Computed values

Within transition-state theory on optB88-vdW//r2SCAN+rVV10 (no better than guessing on published processes), the initial uptake of bis(ethylcyclopentadienyl)ruthenium after the inhibitor trimethoxy(propyl)silane (100 Pa; a full layer wherever it stays) on bare Ru(0001) as against amorphous SiO₂ with 4.1 × 10¹⁴ OH/cm² (p_precursor = 10 Pa) (remark: r2SCAN+rVV10 missed its lab check on sticking probabilities; first steps on ideal surfaces, not a film's selectivity; one patch of a glass that a learned potential made; the slab has a lower form; this approach missed its lab check on selectivity; uptake on Ru(0001) is rough) is found to have a log10 of the uptake rate on Ru(0001) over that on SiO2 (250 °C) of 38.6 and a log10 of the uptake rate on Ru(0001) over that on SiO2 (350 °C) of 32.7.